Computed values

| formula | system | method | remark | trap energy ET − EV for the +6/+4 transition, with respect to the a-In2O3 valence band [eV] |
|---|---|---|---|---|
| V_In + 3 H near the a-HfO2/a-In2O3 interface | at a depth of 3.0 Å in amorphous In2O3 from interface 1 | HSE06 | one site in one model; a metastable level; the glass itself may hold the carrier; includes a wider rearrangement of the stack; an unsure charge correction; this method missed its lab check | 1.95 |